First-principles data

Task: estimate the RPBE//r2SCAN+rVV10 result for the etch step (*N)2(*NH)SiF + HF(g) → (*N)2SiF2···*NH2 (HF adding across the Si-N back bond (to *NH), with a neighbouring group of the surface as the proton's relay) on β-Si3N4 (0001) slab with 6.0 surface NH2 and 6.0 surface NH per square nanometer (1.50 nm² supercell) (remark: not checked against measurements; other bonds change too).
Answer: reaction energy (from the separated reactants to the product) 0.65 eV

Task: estimate the r2SCAN+rVV10 result for the reaction O-AlMe(OiPr)* + OH → O-Al(OH)(OiPr)* + Me (ligand's substitution by a radical; following O-H* + AlMe2(OiPr) → O-AlMe(OiPr)* + CH4; the grafted Al is bonded to one O and one OH of the surface) on α-cristobalite SiO2(101) with 4.9 Q3 silanols (single Si-OH) per nm² (1.63 nm² supercell) (remark: not checked against measurements).
Answer: reaction energy (from the separated reactants to the separated products) -2.08 eV, reaction energy (from the separated reactants to the adsorbed products, before desorption) -2.41 eV and desorption energy of the gaseous product 0.32 eV

Task: estimate the optB88-vdW//rev-vdW-DF2 result for the reaction SiH4* + Br* → SiH3* + HBr* on Sc/Si-terminated ScSi(010) (axes c < a < b) (remark: not checked against measurements).
Answer: reaction energy (each species adsorbed separately) 2.39 eV

Task: estimate the r2SCAN+rVV10//rev-vdW-DF2 result for the reaction Ru(Me-amd)2(CO)2* → Ru(CH3NC(CH3)NCH2)(Me-amd)(CO)2* + H* on Al/Ru-terminated RuAl(110) (Me-amd: N,N'-dimethylacetamidinate) (remark: this method puts whole depositions too far uphill; the slab's lower magnetic state isn't used).
Answer: reaction energy (each species adsorbed separately) -0.97 eV

Task: estimate the optB88-vdW//rev-vdW-DF2 result for the reaction N2H4* → 2 NH2* on Mo(110) precovered with 2.3 acac per nm² (1.75 nm² cell, acac: acetylacetonate) (remark: not checked against measurements; the layer rearranges into a lower form than its reference; the layer has a lower arrangement that the search missed).
Answer: reaction energy (each species adsorbed separately) -2.25 eV

Task: estimate the r2SCAN+rVV10//rev-vdW-DF2 result for the reaction HCOOH* → HCOO* + H* on Ru(0001) precovered with 1.3 cod per nm² (1.59 nm² cell, cod: 1,5-cyclooctadiene) (remark: not checked against measurements).
Answer: reaction energy (each species adsorbed separately) -1.34 eV

Q: What does HSE06-D3(BJ)//r2SCAN+rVV10 give for the reaction Ga(C2H5)2* → GaC2H5* + H* + C2H4(g) (β-hydride elimination; the group's β H atom goes to a surface Ga atom that is three or more bonds from its site) at two bonded surface atoms (Ga-H and Sb-Ga(C2H5)2) on otherwise clean GaSb(110) (1.58 nm² cell) (remark: not checked against measurements)?
A: The reaction energy (to the separated products) is 1.64 eV, the reaction energy (to the adsorbed products, before desorption) is 0.99 eV and the desorption energy of the gaseous product is 0.65 eV.

Q: What does optB88-vdW//rev-vdW-DF2 give for the reaction Mo(CH3C(CH2)(CH3)N)((CH3)3CN)* → Mo((CH3)3CN)* + CH3C(CH2)(CH3)N* on Mo/Si-terminated tetragonal MoSi2(110) (remark: this method puts whole depositions too far uphill)?
A: The reaction energy (each species adsorbed separately) is 0.76 eV.